Task: estimate the DFT (r2SCAN) result for the antiphase boundary on (1 1 1) with displacement vector 1/2[1 -1 0] in L12 Al3Sc (remark: not checked against measurements).
Answer: γ_APB 0.602 J/m2

Task: estimate the DFT (PBEsol) result for the antiphase boundary on (1 0 0) with displacement vector 1/3[0 0 1] in C11b WSi2 (remark: not checked against measurements).
Answer: γ_APB 2.234 J/m2

Task: estimate the DFT (PBEsol) result for the relaxed (1 2 1) fault (1/2[1 -1 1] APB → R ≈ [0.59 -0.59 0.59]) in the CsCl-type phase of RuAl (remark: not checked against measurements; it slid to another displacement vector as it relaxed).
Answer: γ_APB 0.927 J/m2

Task: estimate the DFT (PBEsol) result for the relaxed (1 1 0) fault (1/2[1 -1 1] APB → R ≈ [0.7 -0.7 0.5]) in the CsCl-type phase of NiAl (remark: not checked against measurements; it slid to another displacement vector as it relaxed).
Answer: γ_APB 0.516 J/m2

Q: What does RPBE give for the antiphase boundary on (0 0 1) with displacement vector 1/2[1 0 0] in fluorite NiSi2 (remark: not checked against measurements)?
A: The γ_APB is 0.918 J/m2.

Q: What does DFT (PBEsol) give for the antiphase boundary in CsCl-type RhAl (plane (3 1 0), displacement 1/2[1 -1 1]) (remark: not checked against measurements)?
A: The γ_APB is 1.902 J/m2.

Q: What does DFT (PBEsol) give for the a fault with a vector of about [0.25 -0.5 0.25], which began as the Al-rich antiphase boundary on (1 0 1) with displacement vector 1/2[1 -1 0] in L12 Al3Lu (remark: not checked against measurements; it slid to another displacement vector as it relaxed)?
A: The antiphase boundary (APB) energy in equilibrium with elemental Al is 0.332 J/m2.

Task: estimate the DFT (r2SCAN) result for the Os-rich antiphase domain boundary on (1 1 1), displacement 1/2[1 -1 1], in CsCl-type OsAl (remark: not checked against measurements).
Answer: antiphase boundary (APB) energy in equilibrium with elemental Al 1.715 J/m2